DFT results

Formula; Symmetry; Theory; Remark; Result
Fe2Ir; No. 12; PBEsol+DMFT; -; "largest long-lived d-shell local moment in the paramagnetic state 2.280 μB; max. instantaneous d moment 2.618 μB"
MgZnSi2Sb2As2; No. 5; mBEEF; -; electron effective mass 0.18 m₀
AuBe5-type UPt5; -; MACE-MPA-0 (machine-learned potential); -; V/N 17.5 Å³ per atom
Pt4Zn3Ga; No. 139; GGA-PBEsol; without LO-TO splitting; highest phonon wavenumber at q = 0 (without LO–TO splitting) 222 cm⁻¹